Formula & Case & Functional & Remark & out-of-plane IR intensity per cell [km/mol] \\
\hline
Si(100)-(2×1), with one H on each dimer atom & band of the bend of SiH bonded to three Si (6 modes per cell) at the reacting site before the step Si-H* + CoCp2 → Si-C5H5* + CoH(C5H5), 1.2 nm² cell & PBEsol & not checked against measurements & 0.4 \\
amorphous SiO₂ with 4.1 OH/nm² & band of the bend of OH bonded to Si (mixed with the Si-O stretch of OH bonded to Si; motion of the slab's own bonds; one mode per cell) at the reacting site after the step O-H* + SiH2I2 → O-SiH2I* + HI, 1.5 nm² surface cell & PBEsol & not checked against measurements; one small patch, and a learned potential made the glass; the product may have lower forms & 0.5 \\